Computed values

Task: estimate the r²SCAN result for LaPt6B2 [P6/mmm].
Answer: unscreened free-electron (Drude) plasma energy 5.21 eV, opaque-surface solar absorptance α_sol 44 %, visible light transmittance of a 10 nm film 22 % and average interband ε₂ between 800 and 2500 nm 19

Task: estimate the r²SCAN result for tetragonal Sc2Si2Zn [#127].
Answer: Sc 3d contribution to N(EF) in states per eV per Sc atom 0.41, Zn 3d contribution to N(EF) in states per eV per Zn atom 0.011 and Si 3p contribution to N(EF) in states per eV per Si atom 0.12